DFT-PBEsol predicts that In4PAsSb2 in I-4, tetragonal has a mean atomic volume of 30.4 Å^3/atom.
rVV10 predicts that the vanadium tin tantalum sulfide VSnTaS6 in P3m1, trigonal has a DOS within ~0.2 eV of E_F of 0.408 states/eV per atom, a DOS spin polarization near E_F of 48.54 % and a largest local magnetic moment (spin contribution) of 1.146 μB.